Calculated properties

We ran r²SCAN on an O atom (bonded to 1 In, 1 Ga and 1 Zn at 1.81 to 2.08 Å) in InGaZnO<sub>4</sub> in a low-density amorphous state at 5.24 g/cm³ (quenched sample no. 8, free of defects) (remark: such values missed their lab check; a learned potential made the glass) and found that its C_Q (e²qQ/h) of ¹⁷O is 5.20 MHz and its η<sub>Q</sub> is 0.23.